| compound | case | functional | remark | core-level O 1s binding-energy shift (relative to O bonded to C and Hf in gaseous Hf(MeCp)2Me(OMe)) [eV] | initial-state part of the O 1s shift (relative to O bonded to C and Hf in gaseous Hf(MeCp)2Me(OMe)) [eV] | final-state (screening) part of the O 1s shift (relative to O bonded to C and Hf in gaseous Hf(MeCp)2Me(OMe)) [eV] |
|---|---|---|---|---|---|---|
| β-Si3N4 (0001) facet functionalized with NH2 at 6.0/nm² and NH at 6.0/nm² | O atom (in C13H17HfO; bonded to C and Hf; accepting an H bond from N) of the adsorbed product of the step N-H* + Hf(MeCp)2Me(OMe) → N-Hf(MeCp)2(OMe)* + CH4, adsorbed at a surface density of 0.67 × 10¹⁴ per cm² | r²SCAN ΔSCF on r²SCAN+rVV10 geometries | not checked against measurements; the product may have lower forms | -0.85 | 0.05 | -0.90 |